pristine NiSi(010) in the Pnma setting with b as the smallest lattice parameter, surface Ni atom (bonded to 4 Si, and to N of the adsorbate; 0.1 Å above the adsorbate-free surface's top heavy atom) beside intact adsorbed N2O, coverage 0.89 per nm² by RPBE ΔSCF on r2SCAN+rVV10 geometries (remark: its lab check passed, but had no case like this; the thin slab distorts; the surface is metastable, as it has a lower form; its calibration, in a metal, may not carry over; at best metastable, as a reacted form is lower; a bond of the surface opens) → core-level Ni 2p3/2 binding energy (from the Fermi level, calibrated to one measured line) 852.93 eV
clean NiAl(110), surface Ni atom (bonded to 6 Al and 3 Ni, and to N of the adsorbate; level with the adsorbate-free surface's top heavy atom) beside intact adsorbed benzotriazole, coverage 1.08 per nm² by PBEsol ΔSCF on r2SCAN+rVV10 geometries (remark: its lab check passed, but had no case like this) → core-level Ni 2p3/2 binding energy (from the Fermi level, calibrated to one measured line) 852.84 eV, core-level Ni 2p3/2 binding-energy shift (relative to the substrate's own line) -0.03 eV